First-principles data

1. α-cristobalite SiO2(101) with a single-silanol density of 4.9 nm⁻², band of the O-H stretch of hydrogen-bonded OH bonded to Si (the higher in wavenumber of 2 such; one mode per cell) at the reacting site before the step O-Mo(NMe2)3* → O-MoH(NMe2)2* + MeN=CH2 (earlier: Mo(NMe2)4 binds at O-H and loses NMe2 as HNMe2), 1.6 nm² surface cell: PBEsol mean bond distance of the stretching bonds 0.999 Å
2. 4H-silicon carbide (P63mc, No. 186), nearest-neighbor O_i–Sc_Si pair, 4H polytype, charge -1, on the Si site with 4 C at 1.88 to 1.89 Å and the C site with 4 Si at 1.89 Å, atom: Sc with 1 O at 2.00 Å and 5 C at 2.12 to 2.90 Å, part of the defect: r2SCAN QTAIM atomic charge of Sc in the ground state 1.72 e
3. gas-phase dissociative ionization e⁻ + LaH(NMe2)2 → LaH(NMe2) + NMe2⁺ (rearranged) + 2 e⁻: PBE0-D3(BJ)//ωB97X-D3(BJ) (remark: not checked against measurements) thermodynamic energy threshold E_thr at 0 K 9.33 eV
4. Mn diffusion along the coincidence interface of Cu(111) with bcc Ta(110), matched at 14:10 surface cells, rotated by 10.2°, Ta strained by 3.1% and -2.7%: RPBE (remark: the same calculation in r2SCAN missed its lab check; an idealized interface) activation energy for migration of the Mn interstitial or interstitialcy along [-101] 1.07 eV, activation energy for migration of the Mn interstitial or interstitialcy along [1-21] 1.07 eV
5. Ta2AlC (P63/mmc), interstitial Sn: optB86b-vdW on r2SCAN geometries (remark: not checked against measurements; it pushes an atom of Al off its site) heat of solution of Sn from bulk tin 2.69 eV
6. TaSi2 (P6222), N trapped at a vacancy of Ta, N next to 4 Si: r2SCAN N Bader charge -2.33 e, Bader atomic volume of nitrogen 12.9 Å^3
7. unsupported (111) nanosheet comprising 6 cationic layers of m-HfO2 (P21/c), no surface passivation, La incorporated on Hf sites of the second cation layer from the top, 2 per 49 Å² cell along with 1 oxygen vacancy: r2SCAN+rVV10 (remark: not checked against measurements) ECN_av(La) 6.55, average length of the bonds formed by lanthanum 2.433 Å, mean net atomic charge of La from Bader analysis 2.15 e, shortest La–La distance 3.58 Å, minimum La–oxygen vacancy separation 1.59 Å, mean change in the vectors of bonds distant from the dopant sites 0.05 Å
8. atomic C adsorbed on Ir(111) precovered with 5.8 O per nm², 1.03 nm² cell: optB88-vdW//rev-vdW-DF2 (remark: the same calculation in rev-vdW-DF2 missed its lab check on clean surfaces) ΔE_form (ref. CH4(g) and H2(g)) 1.98 eV, ΔE_ads relative to the clean surface (positive = weaker adsorption) 0.52 eV
9. zinc-blende InAs (F-43m), Cr on In's site, charge +1, 2 unpaired electrons: r2SCAN (remark: the host's gap nearly or wholly closes in this functional) stretching force constant between chromium and each of its 4 nearest arsenic atoms 5.3 eV/Å²
10. V_Al near the a-Al2O3/a-InGaZnO4 interface, distance from interface 1 into the amorphous Al2O3: 1.8 Å: r2SCAN (remark: one site in one model; one charge is only metastable; the glass itself may hold the carrier; includes a wider rearrangement of the stack; the same calculation in HSE06 missed its lab check) thermodynamic charge-state transition energy (-2/-3) measured from the valence band top of amorphous InGaZnO4 -0.09 eV
11. hexagonal palladium silicide (P-62m, No. 189), Fe2P-type phase, stretched in the [10-10] direction under uniaxial stress conditions: r2SCAN (remark: past the first instability in r2SCAN) min. phonon freq. (5% tensile strain, small-supercell q-points, excl. Γ acoustic modes, imaginary if < 0) -0.57 THz, min. phonon freq. (7.5% tensile strain, small-supercell q-points, excl. Γ acoustic modes, imaginary if < 0) -0.99 THz, min. phonon freq. (12.5% tensile strain, small-supercell q-points, excl. Γ acoustic modes, imaginary if < 0) -0.89 THz, min. phonon freq. (20% tensile strain, small-supercell q-points, excl. Γ acoustic modes, imaginary if < 0) -0.55 THz, min. phonon freq. (30% tensile strain, small-supercell q-points, excl. Γ acoustic modes, imaginary if < 0) -1.33 THz, min. phonon freq. (47.5% tensile strain, small-supercell q-points, excl. Γ acoustic modes, imaginary if < 0) -1.88 THz
12. CH3CHNH* on Pt(111): detailed balance with unit sticking on r2SCAN+rVV10//rev-vdW-DF2 (remark: the same calculation in rev-vdW-DF2 missed its lab check on binding energies) common logarithm of the desorption rate coefficient k_des in s⁻¹ at 200 °C -0.6, common logarithm of the desorption rate coefficient k_des in s⁻¹ at 300 °C 2.7, common logarithm of the desorption rate coefficient k_des in s⁻¹ at 400 °C 5.0
13. B1 magnesium oxide, nearest-neighbor N_O–Ga_Mg pair, charge +1, spin 1/2, about C2v symmetry, nucleus: Mg with 5 O at 2.08 to 2.11 Å and 1 N at 2.22 Å, 2.22 Å from the atom with the most spin: r2SCAN on HSE06 geometries (remark: the isotropic part lacks core polarization) isotropic hyperfine constant a(²⁵Mg) 1.99 MHz, b(²⁵Mg) = (A∥ − a)/2 -0.14 MHz
14. gallium zinc oxide (amorphous, 2 Ga per 1 Zn), O atom (bonded to 2 Ga and 1 Zn at 1.79 to 1.90 Å), non-defective cell, melt-quench realization 4: LAK on r2SCAN geometries (remark: such values missed their lab check; a learned potential made the glass) ¹⁷O C_Q 5.16 MHz
15. aqueous cleavage of the Si-C bond of Si(OH)3-CF3 (a cluster model of a low-k film, as made or after a plasma) by water, associative pathway in pure water, 3 extra explicit H2O: ωB97M-V/SMD//B3LYP-D4 (remark: this method missed its lab check; the change with temperature is unreliable) ΔG‡ at 80 °C (maximum rise in G from the reactants or any prior minimum) 102.0 kJ/mol, log10 of the reaction rate per bond in 1/s from the Eyring equation for pure water at 80 °C -2.2, ΔG‡ at 160 °C (maximum rise in G from the reactants or any prior minimum) 117.2 kJ/mol, log10 of the reaction rate per bond in 1/s from the Eyring equation for pure water at 160 °C -1.2
16. clean, distorted cubic TaN(100) surface, N atom (bonded to C and W, and to Ta of the surface) of intact adsorbed W(NtBu)2(NMe2)2, θ = 0.65 nm⁻²: r2SCAN ΔSCF on r2SCAN+rVV10 geometries (remark: not checked against measurements; the thin slab distorts; the surface is metastable, as it has a lower form; the slab is probably too thin, so it may be 0.4 eV off; at best metastable, as a reacted form is lower; a bond of the surface opens) core-level N 1s binding-energy shift (relative to N bonded to C and W in gaseous W(NtBu)2(NMe2)2, after adding the adsorbate-free surface's work function) -1.12 eV, initial-state part of the N 1s shift (relative to N bonded to C and W in gaseous W(NtBu)2(NMe2)2, after adding the adsorbate-free surface's work function) 0.98 eV, final-state (screening) part of the N 1s shift (relative to N bonded to C and W in gaseous W(NtBu)2(NMe2)2, after adding the adsorbate-free surface's work function) -2.10 eV
17. SiH2Cl2 adsorbed on Si-terminated tetragonal WSi2(112) precovered with 9.6 CO per nm², 1.24 nm² cell: rev-vdW-DF2 (remark: the surface itself rearranges; the layer rearranges into a lower form than its reference; the layer has a lower arrangement that the search missed; the search may have missed a lower arrangement of the layer; may include a further rebuilding of the surface; the layer is metastable) net Bader charge of the adsorbate 0.03 e, adsorption-induced work function change -0.28 eV, highest harmonic vibrational frequency of the adsorbate 2222 cm⁻¹
18. Br in place of one Si atom 0.7 Å below the Si/Ti-terminated TiSi(210) surface, axes b < c < a, Br relaxes off the site: r2SCAN+rVV10 on rescaled rev-vdW-DF2 geometries (remark: the same calculation in rev-vdW-DF2 missed its lab check on pure metals) incorporation energy of Br in place of Si (Br supplied by gaseous HBr minus ½ H2, displaced atom going to crystalline Si) 0.23 eV, segregation energy ΔE_seg referenced to a like site 5.0 Å beneath the surface (negative values favour this site) -3.04 eV
19. amorphous HfO2 between TiN(001) electrodes, Hf atom (bonded to 6 O at 2.01 to 2.78 Å, 1 F at 2.14 Å and 1 N at 2.73 Å; bonded to the added F; 2.8 Å into the amorphous HfO2 from the electrode's outer plane) at F on O's site (2.0 Å into the amorphous HfO2 from the electrode's outer plane) in a stack: r2SCAN ΔSCF (remark: atoms' shifts narrowly missed their lab check; one small model of the interface; the stack has a lower, rebuilt form; without the defect, a final state screened by an electron from the metal, up to 1 eV under the poorly screened one; a final state screened by an electron from the metal, up to 1 eV under the poorly screened one; the frozen core made Hf's shifts 21% too large in test molecules) Hf 4f chemical shift relative to the same atom in the absence of the defect 0.25 eV
20. I-covered Ru(0001) at a coverage of 7.9 I atoms/nm², starting from the clean surface, removal of one surface atom as RuI4(g), 0.76 nm² supercell: RPBE//r2SCAN+rVV10 (remark: not checked against measurements; an upper bound) energy of removal at the most favourable site found, using surface ligands where any are needed 3.15 eV
21. cubic SrTiO3 (Pm-3m) with La on 12.5% of the Sr sites (2.1×10²¹ cm⁻³), periodic array of neutral dopants, at the undoped r2SCAN lattice, no spin-orbit coupling: r2SCAN (remark: not checked against measurements; forms that distort the whole host were lower) Fermi level position above the CBM (pristine host, same electron density, compensating jellium) 0.227 eV
22. bare hexagonal La2O3(0001), band of the C-H stretch of CH3 bonded to N (the highest in wavenumber of 3 such; one mode per cell) at the reacting site after the step SiMe3(NMe2) → SiMe3* + NMe2*, 1.2 nm² cell: r2SCAN+rVV10 (remark: the product may have lower forms) mean bond distance of the stretching bonds 1.100 Å, axial component of the bond's Cartesian interatomic force constant 27.9 eV/Å²
23. gaseous Ni(C2Me2)(CO)3, name: (2-butyne)tricarbonylnickel: G0W0@ωB97X-D3(BJ)//ωB97X-D3(BJ) (remark: not checked against measurements) electron binding energy of occupied level 13, numbered downward from the highest with degenerate levels taken together 16.1 eV, electron binding energy of occupied level 14, numbered downward from the highest with degenerate levels taken together 16.6 eV, electron binding energy of occupied level 15, numbered downward from the highest with degenerate levels taken together 18.7 eV, electron binding energy of occupied level 16, numbered downward from the highest with degenerate levels taken together 18.9 eV, electron binding energy of occupied level 17, numbered downward from the highest with degenerate levels taken together 22.4 eV, electron binding energy of occupied level 18, numbered downward from the highest with degenerate levels taken together 24.2 eV
24. Mo at the Rh/TaN coincidence phase boundary, (111) plane of Rh against the N-terminated (0001) plane of WC-type TaN, 1.00 nm² of interface per solute atom, surface cell ratio 16:13, relative rotation 13.9°, residual TaN strain 1.5% / 1.5%: r2SCAN (remark: not checked against measurements; an idealized interface, with no sites tried inside the TaN) segregation energy at the most stable site, relative to a substitutional site in bulk Rh (negative = favorable segregation) -0.32 eV
25. elementary step CH3C(CH3)O* + * → CH3C(CH2)O* + H* on W(110): harmonic transition-state theory on RPBE//rev-vdW-DF2 log10 of the forward rate coefficient in s⁻¹ at 200 °C 8.3, log10 of the forward rate coefficient in s⁻¹ at 300 °C 9.1, log10 of the forward rate coefficient in s⁻¹ at 400 °C 9.7, log10 of the backward rate constant in site⁻¹ s⁻¹ at 300 °C and unit coverages 2.9, log10 of the fraction of gas-phase collisions with the surface that lead to reaction at 300 °C -3.0
26. monoclinic ordered Ga0.125Al0.875N (Cm, No. 8), Re_Ga, ordered alloy: G₀W₀@r2SCAN + r2SCAN relaxation energies (remark: spin-orbit coupling matters here, and is left out; less sure for a partly filled d or f shell; a charge may not be stable; an unsure finite-size correction; the host's gap may be too narrow; not converged with the cell's size; not checked against measurements) transition level ε(+4/+3) measured from the VBM 0.20 eV
27. interstitial hydrogen in amorphous indium tungsten zinc oxide (In:W:Zn = 3:1:2), defect charge -1, In–H bond of 1.74 Å, H to nearest O 2.68 Å: r2SCAN (remark: a learned potential made the glass; this method's wavenumbers just missed their lab check) top harmonic frequency among the H vibrations 1641 cm⁻¹, net Bader charge of H -0.36 e
28. lone Mg adatom at a B-type step edge on the Mg(0001) surface: transition-state theory on r2SCAN+rVV10 (remark: this method missed its lab check on barriers) k_hop,down per path (T = 25 °C) 1.3e+10 s⁻¹, k_hop,down per path (T = 100 °C) 3.5e+10 s⁻¹
29. gallium zinc oxide (amorphous, 1 Ga per 2 Zn), O atom (bonded to 1 Ga and 3 Zn; to 1 Ga and 2 Zn without the defect; 3.74 Å from the defect) at an O vacancy holding two H (charge +2; as one H on metal and a hydroxyl; the missing O was bonded to 4 Zn; nearest metals Zn at 1.8 Å, Zn at 1.9 Å, Zn at 2.1 Å, Zn at 2.4 Å and Zn at 3.4 Å): r2SCAN (remark: not checked against measurements; a learned potential made the glass; without the cell's charged background, about 0.2 eV higher per unit of positive charge; with the core hole its sign may differ) O 1s binding energy shift in the initial-state approximation, relative to the O mean in the pristine film 0.49 eV, change in the atom's initial-state O 1s binding energy on introducing the defect 0.29 eV
30. solute Si at the coherent Ir(111)/Ru(0001) heterointerface, solute coverage 1 atom per 0.77 nm², 1:1 coincidence cell, 0° rotation, Ru strained 0.5% and 0.5%: r2SCAN (remark: not checked against measurements; an idealized interface, with no sites tried inside the Ru; the conductor would break within itself first) ΔE_seg (free surface) for a solute moving from a bulk Ir substitutional site onto the Ir fracture surface, negative if bound -0.93 eV
31. beta-Ga2O3 (C2/m), C on O's site next to Ti on Ga's site, charge 0, spin 1/2, on the Ga site with 6 O at a mean 2.00 Å and the O site with 3 Ga at a mean 1.87 Å, about Cs symmetry, nucleus: O with 3 Ga at 1.84 to 1.95 Å, 2.68 Å from the atom with the most spin: r2SCAN on HSE06 geometries (remark: this charge is never the stable one; in a test radical the isotropic part was over 25% off the all-electron value) isotropic hyperfine interaction with the oxygen-17 nucleus -29.0 MHz, uniaxial hyperfine constant b of the oxygen-17 nucleus (A∥ = a + 2b) -8.18 MHz
32. first transition state for Si-O bond cleavage by F⁻ in the SiO2 cluster model SiF3-OSi(OH)3 in water, 4 further explicit waters, etchant at 1 mol/L, associative path; at this point: Si-F forms: ωB97M-V/SMD//B3LYP-D4 Si(central)–O(leaving) Wiberg index 0.80, IAO partial charge of the central Si 2.11 e, q_IAO(leaving O) -1.02 e, Wiberg index for the partially formed Si-F bond 0.09